DFT results

At the HSE06+SOC level, the In0.5Al0.3125Ga0.1875P/GaAs heterojunction on a (001) GaAs substrate shows a CBO (GaAs relative to In0.5Al0.3125Ga0.1875P) of -0.228 eV, a VBO (In0.5Al0.3125Ga0.1875P relative to GaAs) of -0.667 eV, a theoretical bandgap of In0.5Al0.3125Ga0.1875P of 2.20 eV and a theoretical bandgap of GaAs of 1.30 eV.
According to a dielectric-dependent hybrid+SOC, the β-(InxGa1−x)2O3 (x = 0.125)/β-AlxIn1−xGaO3 (x = 0.5) heterojunction on a (001) β-Ga2O3 substrate has a CBO (β-Al0.5In0.5GaO3 relative to β-In0.25Ga1.75O3) of 0.117 eV, a theoretical bandgap of β-In0.25Ga1.75O3 of 4.86 eV and a theoretical bandgap of β-Al0.5In0.5GaO3 of 4.81 eV.
According to HSE06+SOC, the InxGa1−xAs (x = 0.125)/AlAs1−xPx (x = 0.875) heterojunction on a (001) GaAs substrate has a CBO (AlAs0.125P0.875 relative to In0.125Ga0.875As) of -0.130 eV, a VBO (In0.125Ga0.875As relative to AlAs0.125P0.875) of 0.905 eV, a theoretical bandgap of In0.125Ga0.875As of 1.09 eV and a theoretical bandgap of AlAs0.125P0.875 of 1.86 eV.
According to HSE06+SOC, Si0.25Ge0.75/Si0.5Ge0.375Sn0.125 on Ge(001) has a CBO (Si0.5Ge0.375Sn0.125 relative to Si0.25Ge0.75) of -0.0790 eV, a VBO (Si0.25Ge0.75 relative to Si0.5Ge0.375Sn0.125) of 0.104 eV, a theoretical bandgap of Si0.25Ge0.75 of 0.788 eV and a theoretical bandgap of Si0.5Ge0.375Sn0.125 of 0.813 eV.
According to HSE06+SOC, the Al0.375Ga0.625As0.375P0.625/In0.0625Al0.9375As0.125P0.875 heterojunction on a (001) GaAs substrate has a CBO (In0.0625Al0.9375As0.125P0.875 relative to Al0.375Ga0.625As0.375P0.625) of -0.336 eV, a VBO (Al0.375Ga0.625As0.375P0.625 relative to In0.0625Al0.9375As0.125P0.875) of 0.430 eV, a theoretical bandgap of Al0.375Ga0.625As0.375P0.625 of 1.82 eV and a theoretical bandgap of In0.0625Al0.9375As0.125P0.875 of 1.92 eV.
According to HSE06+SOC, GaAs0.375Sb0.625/In0.375Al0.3125Ga0.3125As on GaAs0.375Sb0.625(001) has a CBO (In0.375Al0.3125Ga0.3125As relative to GaAs0.375Sb0.625) of -0.162 eV, a VBO (GaAs0.375Sb0.625 relative to In0.375Al0.3125Ga0.3125As) of 0.562 eV, a theoretical bandgap of GaAs0.375Sb0.625 of 0.616 eV and a theoretical bandgap of In0.375Al0.3125Ga0.3125As of 1.02 eV.
According to HSE06+SOC, the InP1−xSbx (x = 0.0625)/InP heterojunction on a (110) InP substrate has a CBO (InP relative to InP0.9375Sb0.0625) of 0.0414 eV, a VBO (InP0.9375Sb0.0625 relative to InP) of 0.221 eV, a theoretical bandgap of InP0.9375Sb0.0625 of 1.12 eV and a theoretical bandgap of InP of 1.38 eV.
According to a dielectric-dependent hybrid+SOC, the KTaO3/KTaxSb1−xO3 (x = 0.5) heterojunction on a (001) YInO3 substrate (remark: this method failed a lab check: barrier for electrons) has a CBO (KTa0.5Sb0.5O3 relative to KTaO3) of 0.763 eV.
At the HSE06+SOC level, Zn0.5625Cd0.4375Se/InP on InP(110) (remark: this method failed a lab check: barrier for electrons) shows a CBO (InP relative to Zn0.5625Cd0.4375Se) of 0.0343 eV.
At the HSE06+SOC level, the Hg0.3125Mg0.6875S0.3125Te0.6875/Hg0.3125Mg0.6875S0.375Te0.625 heterojunction on a (001) Zn0.25Cd0.75Te substrate shows a CBO (Hg0.3125Mg0.6875S0.375Te0.625 relative to Hg0.3125Mg0.6875S0.3125Te0.6875) of -0.239 eV, a VBO (Hg0.3125Mg0.6875S0.3125Te0.6875 relative to Hg0.3125Mg0.6875S0.375Te0.625) of 0.241 eV, a theoretical bandgap of Hg0.3125Mg0.6875S0.3125Te0.6875 of 1.55 eV and a theoretical bandgap of Hg0.3125Mg0.6875S0.375Te0.625 of 1.55 eV.
At the HSE06+SOC level, the InxAl1−xAs (x = 0.25)/AlAs heterojunction on a (001) In0.75Ga0.25P substrate shows a CBO (AlAs relative to In0.25Al0.75As) of -0.195 eV, a VBO (In0.25Al0.75As relative to AlAs) of 0.0897 eV, a theoretical bandgap of In0.25Al0.75As of 1.93 eV and a theoretical bandgap of AlAs of 1.82 eV.
According to HSE06+SOC, the CdSe/Cd0.4375Mg0.5625S0.4375Se0.125Te0.4375 heterojunction on a (001) CdSe0.5Te0.5 substrate has a CBO (Cd0.4375Mg0.5625S0.4375Se0.125Te0.4375 relative to CdSe) of 0.829 eV, a VBO (CdSe relative to Cd0.4375Mg0.5625S0.4375Se0.125Te0.4375) of -0.0141 eV, a theoretical bandgap of CdSe of 1.24 eV and a theoretical bandgap of Cd0.4375Mg0.5625S0.4375Se0.125Te0.4375 of 2.05 eV.
At the a dielectric-dependent hybrid+SOC level, the Sr0.5Pb0.5Sn0.75Ti0.25O3/PbZrxTi1−xO3 (x = 0.25) heterojunction on a (001) KNbO3 substrate (remark: this method failed a lab check: barrier for electrons) shows a CBO (PbZr0.25Ti0.75O3 relative to Sr0.5Pb0.5Sn0.75Ti0.25O3) of -1.17 eV.
At the HSE06+SOC level, In0.1875Al0.125Ga0.6875As0.625P0.375/Al0.75Ga0.25As0.875P0.125 on GaAs(001) shows a CBO (Al0.75Ga0.25As0.875P0.125 relative to In0.1875Al0.125Ga0.6875As0.625P0.375) of 0.0474 eV, a VBO (In0.1875Al0.125Ga0.6875As0.625P0.375 relative to Al0.75Ga0.25As0.875P0.125) of 0.262 eV, a theoretical bandgap of In0.1875Al0.125Ga0.6875As0.625P0.375 of 1.64 eV and a theoretical bandgap of Al0.75Ga0.25As0.875P0.125 of 1.95 eV.
According to HSE06+SOC, the AlAs1−xPx (x = 0.875)/AlxGa1−xAs (x = 0.1875) heterojunction on a (001) GaAs0.75P0.25 substrate has a CBO (Al0.1875Ga0.8125As relative to AlAs0.125P0.875) of 0.495 eV, a VBO (AlAs0.125P0.875 relative to Al0.1875Ga0.8125As) of -0.873 eV, a theoretical bandgap of AlAs0.125P0.875 of 1.97 eV and a theoretical bandgap of Al0.1875Ga0.8125As of 1.59 eV.
At the HSE06+SOC level, the Ge/Si1−xSnx (x = 0.03125) heterojunction on a (001) Si0.25Ge0.75 substrate shows a CBO (Si0.96875Sn0.03125 relative to Ge) of -0.660 eV, a VBO (Ge relative to Si0.96875Sn0.03125) of 0.614 eV, a theoretical bandgap of Ge of 0.704 eV and a theoretical bandgap of Si0.96875Sn0.03125 of 0.659 eV.